First-principles data

Formula	Space group	System	Theory	Remark	Result
orthorhombic TiSi2 (titanium disilicide)	Cmcm	Ta_Si, the lowest of the inequivalent sites	DFT (r2SCAN)	-	Bader charge on Ta 0.42 e; magnetic moment on the Ta atom 0 μ_B; Ω_rel 9.8 Å3; shortest Ta-Si interatomic distance 2.62 Å; shortest Ta-Ti interatomic distance 2.67 Å
bare Ta(110) slab	-	surface Ta atom (bonded to H and 10 Ta, and to Si of the adsorbate; 0.1 Å above the adsorbate-free surface's top heavy atom; one of 4 alike) beside the adsorbed product of the step Si2H6 → SiH3* + SiH3*, coverage 0.81 per nm²	r²SCAN on r²SCAN+rVV10 geometries	the product may have lower forms	initial-state Bader charge of Ta (no core hole) 0.25 e; Bader charge of Ta with the core hole (hole charge included) -0.51 e; range of initial-state Ta 4f7/2 core-level shifts among like atoms (max − min) 0.06 eV
hexagonal NbSi2 (niobium disilicide)	P6222	added Ta atom, having taken the site of one Nb, which it pushed off	DFT (r2SCAN)	-	Bader charge on Ta 0.87 e; magnetic moment on the Ta atom 0 μ_B; Ω_rel 22.5 Å3; shortest Ta-Si interatomic distance 2.57 Å; shortest Ta-Nb interatomic distance 2.59 Å
surface-hydroxylated (0001) α-Al2O3 (areal density of bridging OH = 15.3 nm⁻²)	-	Ta atom (in a molecule with no bond to the surface; bonded to 5 N) of intact adsorbed Ta(NMe2)5, coverage 0.73 per nm²	r²SCAN on r²SCAN+rVV10 geometries	-	initial-state Bader charge of Ta (no core hole) 2.55 e; Bader charge of Ta with the core hole (hole charge included) 2.25 e; increase in the adsorbate's Bader electron population with the core hole (an overestimate of the charge transfer) 0.05
ZnO(10-10) (wurtzite), fluorinated, 11.9 F per square nanometre	-	Ta atom (in Cl4Ta; bonded to 4 Cl, and to O and F of the surface) of reacted TaCl5 (split into Cl4Ta (on F, O and Zn) and Cl (on Zn)), coverage 0.75 per nm²	r²SCAN on r²SCAN+rVV10 geometries	the surface is metastable, as it has a lower form; other products may be lower	initial-state Bader charge of Ta (no core hole) 2.70 e
amorphous SiO2 with one added Ta atom	-	charge 0, mean over cells	DFT (r2SCAN)	a learned potential made the glass	Ta Bader charge, transition-state configuration of migration 1.36 e; net spin moment at the migration saddle point 1 μ_B; nearest-neighbour distance of Ta at the migration saddle point 1.95 Å; distortion energy of the amorphous matrix at the saddle point for migration 9.07 eV
hexagonal MoP (molybdenum phosphide)	P-6m2	added Ta atom, having taken the site of one Mo, which it pushed off	DFT (r2SCAN)	-	Bader charge on Ta 1.40 e; magnetic moment on the Ta atom 0 μ_B; Ω_rel 28.1 Å3; shortest Ta-P interatomic distance 2.48 Å; shortest Ta-Mo interatomic distance 3.22 Å
monoclinic zirconia	-	Ta_Zr–N_O pair, charge 0, on the O site with 4 Zr at 2.15 to 2.27 Å, atom: Ta with 1 N at 1.98 Å and 6 O at 1.98 to 2.23 Å, part of the defect	DFT (r2SCAN)	-	ground-state partial charge on tantalum from Bader analysis 2.85 e
RhSi	Pnma	Ta on Si's site	DFT (r2SCAN)	-	Bader charge on Ta 1.58 e; magnetic moment on the Ta atom 0 μ_B; Ω_rel 8.8 Å3; shortest Ta-Rh interatomic distance 2.46 Å; shortest Ta-Si interatomic distance 2.77 Å
bare θ-TaN(0001), ending in Ta	-	surface Ta atom (bonded to 3 N, and to Mo and Cl of the adsorbate; level with the adsorbate-free surface's top heavy atom) beside reacted MoO2Cl2 (split into ClMo (on Ta), 2 × O (on Ta) and Cl (on Ta)), coverage 1.12 per nm²	r²SCAN on r²SCAN+rVV10 geometries	the surface is metastable, as it has a lower form; other products may be lower	initial-state Bader charge of Ta (no core hole) 1.01 e; Bader charge of Ta with the core hole (hole charge included) 0.40 e
cubic RhAl (rhodium aluminide)	Pm-3m	vacancy-mediated migration of Ta, on Rh's site, paired with a vacancy of Rh	DFT (r2SCAN)	-	Bader charge on Ta at the saddle point -0.88 e; magnetic moment of Ta at the transition state 0.97 μ_B; relaxation volume at the saddle point 9.7 Å3; closest Ta-Al contact in the saddle-point configuration 2.57 Å; closest Ta-Rh contact in the saddle-point configuration 2.93 Å
W2C	P-31m	Ta migration by the vacancy mechanism, on W's site, paired with a vacancy of W	DFT (r2SCAN)	-	Bader charge on Ta at the saddle point 1.32 e; magnetic moment of Ta at the transition state 0 μ_B; relaxation volume at the saddle point -1.4 Å3; closest Ta-C contact in the saddle-point configuration 2.11 Å; closest Ta-W contact in the saddle-point configuration 2.66 Å